DFT results

* tetragonal Na3SbS4 in P-421c, (001) surface, 10.8 Å film: HSE ionization energy 6.92 eV
* AlBP2(100) slab in Pmn21, 15.5 Å thick film: SCAN+rVV10 ionization energy 5.34 eV
* MnPt3O8 in R-3m, two-dimensional crystal, 2-layer slab: HSEsol (remark: not the ground state) ionization energy 8.53 eV
* CaMgSi2P4(100) slab in I-4, 15.8 Å thick film: r²SCAN ionization energy 5.51 eV
* BaMgBiH(100) slab in P4/nmm, 9.4 Å thick film: HSEsol ionization energy 3.63 eV
* CsRbO(11-20) slab in R3m, 4.1 Å thick film: r²SCAN ionization energy 1.84 eV
* SnPt2O6 in C2/m, two-dimensional crystal, 2-layer slab: r2SCAN+D3(BJ)-ATM ionization energy 7.36 eV
* YSI in Pmmn, sheet, 1 layer: r2SCAN+D3(BJ) ionization energy 6.94 eV
* TlPbBr3(100) slab in Cmcm, 8.7 Å thick film: r2SCAN+rVV10 ionization energy 6.27 eV
* RbIn4I5, (100) film, about 11 Å thick ({310} on the underlying cubic axes), with Tl for the outermost In: GGA-PBEsol ionization energy 4.56 eV
* Y2S2Se in Immm, (100) surface, 12.0 Å film: rev-vdW-DF2 ionization energy 5.04 eV
* Ga6Se5S, two-dimensional crystal: GGA-PBEsol (remark: doubtful) ionization energy 5.92 eV
* Pb5S4Te in Immm, (100) surface, 8.5 Å film: HSE ionization energy 4.47 eV
* BiSbTe3, neutral Bi-on-Sb antisite defect in a sheet, supercell size: 20 atoms: GGA-PBEsol ionization energy 5.17 eV
* MgC2 in P42/mnm, (110) surface, 8.3 Å film: HISS ionization energy 7.70 eV
* CrSnO4(100) slab in I-4m2, 3.8 Å thick film: r2SCAN+rVV10 ionization energy 6.55 eV